Computed values

Formula, System, Functional, Remark, Ground-state partial charge on Al from Bader analysis [e], "Q_Bader of Al (final state, incl. core-hole charge) [e]"
clean AlN(10-10) slab, "surface Al atom (bonded to 3 N, and to C of the adsorbate; level with the adsorbate-free surface's top heavy atom) beside reacted AlEt3 (split into C4H10Al (on Al and N) and C2H5 (on Al)), coverage 1.08 × 10¹⁴ cm⁻²", r2SCAN on r2SCAN+rVV10 geometries, other products may be lower, 2.40, 2.62
bare α-Al2O3 (0001) substrate, "surface Al atom (bonded to 3 O, and to O of the adsorbate; 0.3 Å above the adsorbate-free surface's top heavy atom) beside intact adsorbed COS, coverage 0.73 × 10¹⁴ cm⁻²", r2SCAN on r2SCAN+rVV10 geometries, -, 2.48, 2.95